First-principles data

1. CuNi2Te4 (space group Fd-3m): r²SCAN single-crystal elastic constant C11 106 GPa, single-crystal elastic constant C12 58.9 GPa, single-crystal elastic constant C44 29.3 GPa
2. RhTlFr<sub>2</sub>F<sub>6</sub> (space group Fm-3m): r²SCAN shifted to the HSE06 gap refractive index in the long-wavelength limit 1.72, electronic part of the relative permittivity (ε<sub>el</sub>) 2.97, index of refraction at 589 nm 1.75, ν<sub>d</sub> 38, direct absorption edge (α = 1 μm⁻¹) 4.41 eV, computed absorption onset relative to the band gap 0.09 eV
3. monoclinic CsRbCdBr₄ (space group P2₁/m): r²SCAN+rVV10 principal EFG component V<sub>zz</sub> at the Cs site -2.85 ×10²¹ V/m², (V<sub>xx</sub> − V<sub>yy</sub>)/V<sub>zz</sub> at the Cs site 0.81, magnitude of C<sub>Q</sub>(Cs) 0.236 MHz, highest NQR transition frequency for Cs 0.047 MHz, principal EFG component V<sub>zz</sub> at the Rb site -3.15 ×10²¹ V/m², (V<sub>xx</sub> − V<sub>yy</sub>)/V<sub>zz</sub> at the Rb site 0.34
4. BeRb<sub>3</sub>F<sub>5</sub> (space group I4/mcm): r²SCAN shifted to the HSE06 gap ordinary index n<sub>o</sub> at 589 nm (E ⊥ c) 1.43, index of refraction along c at a wavelength of 589 nm 1.44
5. IrNiLa<sub>4</sub> (space group C2/m): r²SCAN logarithmic volume derivative of the magnetic moment -1.28, bulk modulus B 18.0 GPa
6. CrGeOS (space group R3m): r²SCAN+rVV10 bare plasma frequency ω<sub>pl</sub> 4.20 eV, rms Fermi velocity ⟨v_F²⟩^(1/2) 5.73 ×10⁵ m/s, resistivity–mean free path product (ρλ) 22.5 ×10⁻¹⁶ Ω m², smallest principal plasma frequency 0.58 eV, maximum plasma energy ħω_p 5.12 eV, resistivity–mean free path product along the best axis 15.5 ×10⁻¹⁶ Ω m²
7. AuRu<sub>2</sub>La<sub>6</sub> (space group C2/m): r²SCAN single-crystal elastic constant C11 50.6 GPa, single-crystal elastic constant C12 35.4 GPa, single-crystal elastic constant C13 23.2 GPa, single-crystal elastic constant C22 60.2 GPa, single-crystal elastic constant C23 24.0 GPa, single-crystal elastic constant C33 68.7 GPa
8. PaOBr<sub>2</sub> (space group R3m): r²SCAN+rVV10 per-atom electron population of the occupied Pa(6d) states 1.7, protactinium 6d band centre (filled states only, Fermi level at zero) -5.59 eV, per-atom electron population of the occupied Pa(5f) states 1.7, protactinium 5f band centre (filled states only, Fermi level at zero) -2.56 eV, per-atom electron population of the occupied O(2p) states 4.5, oxygen 2p band centre (filled states only, Fermi level at zero) -5.93 eV